Calculated properties

Calculations on monoclinic Ca1 Hf1 O6 Pb1 Ti1 in Pm, no. 6 with HSE (remark: doubtful: it includes the strain energy of another functional's geometry) yield an energy of mixing from CaPbTi2O6 and CaPbHf2O6 in the Pmm2 structure of 9.841 meV/atom.